We ran SCAN on NaMoCl6 (R-3) (+1% uniaxial strain along [0001]) and found that its electronic density of states near the Fermi level (within about 0.2 eV) is 0.587 states/eV per atom, its electron spin polarization in an energy window around E_F is 100 % and its largest atomic spin magnetic moment is 0.955 μB.